Computed values

rhombohedral Sc₂GeSe (R3̄m); hybrid DFT (HSE06); total magnetic moment per atom 0.0 μ_B/atom
triclinic Pt₁₀As₃Te₁₇ (P1̄); DFT (r2SCAN); total magnetic moment per atom 0.0 μ_B/atom
CoGaS3 (R3m); r2SCAN+rVV10; total magnetic moment per atom 0.0 μ_B/atom
Ba4Sn2O (P21/m); r2SCAN+rVV10; total magnetic moment per atom 0.0 μ_B/atom
tetragonal La₁₁AgAl₆B₆₀ (P4/mmm); DFT-PBEsol; total magnetic moment per atom 0.0 μ_B/atom
orthorhombic Ir₅Si₃ (Pbam); DFT (r2SCAN); total magnetic moment per atom 0.0 μ_B/atom
triclinic Li₂Y₁₄IrO₁₄I₁₈Cl (P1̄); DFT (r2SCAN); total magnetic moment per atom 0.0 μ_B/atom
tetragonal Sc₂CO (I4₁/amd); DFT (r2SCAN); total magnetic moment per atom 0.0 μ_B/atom
triclinic HgMn₃O₇ (P1̄); r2SCAN+U (remark: the magnetic order is undecided); total magnetic moment per atom 0.8 μ_B/atom
monoclinic Pd₇Te₃ (C2/m); DFT (r2SCAN); total magnetic moment per atom 0.0 μ_B/atom
trigonal Ag₂Pt₂Ti₂O₉ (P3̄c1); DFT (r2SCAN); total magnetic moment per atom 0.0 μ_B/atom
HgZn7Sb16F64 (C2/m); rev-vdW-DF2; total magnetic moment per atom 0.0 μ_B/atom